rSCAN predicts that TlInCl6 (C2, No. 5) (-1.2% biaxial strain in the (001) plane) has a theoretical E_g (direct) of 3.120 eV. r²SCAN predicts that RhFeNi2O6 (R3, No. 146) (R3 order with 50% unlike pairs) has a formation enthalpy of -1.19 eV per atom. EAM (force field) gives TiAg2Al (P4/mmm, No. 123) (remark: doubtful: it relaxed to a cell whose proportions differ from the given one's by over 8%) an atomic volume of 17.2 Å^3/atom. PBEsol predicts that Cu2GaAlO4 (P-3m1, No. 164) (+1.6% biaxial strain in the (0001) plane) has an electron band mass of 0.56 m_0. PBEsol predicts that YSO (P1) has an atomic volume of 17.4 Å^3/atom. PET-MAD-S 1.6 (machine-learned potential) gives Sc5BiTe4 (Immm) a K_0 of 64 GPa. r2SCAN+rVV10 predicts that Nb2Re2S7Te (Pm) (+1% uniaxial strain along [010]) has a hole effective mass m_h* harmonically averaged over directions of 1.062 m_0. PBEsol predicts that NiRhPdGa (F-43m, No. 216) (+2% biaxial strain in the (001) plane) has a ρ_calc of 10.70 g cm⁻³, an avg. NN distance r_NN of 2.574 Å, a shortest bond length from Pd to its first coordination sphere of 2.574 Å, a longest Pd bond length in the first coordination shell of 2.574 Å and a lattice strain Δd/d_0 of the (001) planes of -3.169 %.